Computed values

## wurtzite GaSb in P63mc, -1.2% uniaxial strain along [11-20]
PBEsol results
frequency of the lowest Γ-point optical mode (negative values denote imaginary frequencies): 36.65 cm⁻¹